First-principles data

r²SCAN+rVV10 run on orthorhombic Bi2InLiCs2 (Ibam) finished: electron mass (along a) = 0.33 m_e, electron mass (along c) = 0.43 m_e, electron mass (along b) = 1.9 m_e
r²SCAN run on orthorhombic Al2GaIrSc3Ge2 (Amm2) finished: electrons per atom (filled shells, Sc 3d) = 1.9, band centre from the Fermi level (filled shells, Sc 3d) = -2.52 eV, electrons per atom (filled shells, Ir 5d) = 8.1, band centre from the Fermi level (filled shells, Ir 5d) = -3.51 eV, electrons per atom (filled shells, Ga 4s) = 1.1, band centre from the Fermi level (filled shells, Ga 4s) = -7.66 eV
r²SCAN run on Y2Zn16Al (R3m) finished: states at the Fermi level per eV per atom of its element (Y 4d) = 0.52, states at the Fermi level per eV per atom of its element (Zn 3d) = 0.005, states at the Fermi level per eV per atom of its element (Al 3p) = 0.18
r²SCAN run on orthorhombic Sc6Ba5O14 (Cmc21) finished: nearest neighbours (Sc–O) = 1.93 Å, nearest neighbours (Ba–O) = 2.60 Å